When PdSi3P4 in I-42m is calculated with r²SCAN+rVV10, the net moment is 0.00 μB per atom.
When rhombohedral Fe4CoNi2 intermetallic in R-3m is calculated with r2SCAN, the net moment is 2.13 μB per atom.
We ran r2SCAN on trigonal zirconium tantalum beryllium boride Zr2TaBeB5 in P3m1 and found that its net moment is 0.00 μB per atom.
We ran r2SCAN on hexagonal terbium palladium arsenide TbPdAs in P63mc (remark: 4f moments left out) and found that its net moment is 0.00 μB per atom.
We ran r2SCAN on Mn2WSi in Fm-3m and found that its net moment is 0.00 μB per atom.
We ran r²SCAN+rVV10 on monoclinic zinc tin telluride Zn3Sn2Te5 in Cm and found that its net moment is 0.00 μB per atom.
When monoclinic cesium indium oxide Cs11In2O6 in P21/c is calculated with r2SCAN, the net moment is 0.05 μB per atom.
When tetragonal magnesium zinc nitride MgZn2N2 in I-4m2 is calculated with HSE06, the net moment is 0.00 μB per atom.
When tetragonal lithium rhodium palladium antimonide LiRhPdSb in P4/nmm is calculated with r2SCAN, the net moment is 0.00 μB per atom.
When Ti3Ta2V4WO20 in Cm is calculated with r²SCAN+U, the net moment is 0.00 μB per atom.
We ran r2SCAN on trigonal Ni3GeSi5 in P3m1 and found that its net moment is 0.00 μB per atom.
We ran r2SCAN on monoclinic AuSbS2 in C2/c and found that its net moment is 0.00 μB per atom.